PtCdInZn (P4mm) | PET-MAD-S 1.6 (machine-learned potential) | mixing energy relative to PtCd2Zn and PtIn2Zn in the P4/mmm structure: -33.29 meV/atom